First-principles data

LDA on r2SCAN geometries gives the coherent twin boundary on (111) in BAs in F-43m (a rotation twin, under 2% tensile biaxial strain in the plane) a fault-induced potential step ΔV (electron potential energy), crossing towards the cation face of -0.036 eV.
HSE06 on r2SCAN geometries gives the single Shockley stacking fault (4,2) on (0001) in SiC in P63mc (6H polytype, Zhdanov numbers counted towards the Si face) a fault-induced potential step ΔV (electron potential energy), crossing towards the cation face of 0.000 eV.
PBEsol on r2SCAN geometries gives the (111) coherent twin boundary in cubic InP (indium phosphide) in F-43m (rotation twin, stretched 3% perpendicular to the twin plane, work against the corresponding constant stress counted) a fault-induced potential step ΔV (electron potential energy), crossing towards the cation face of 0.008 eV.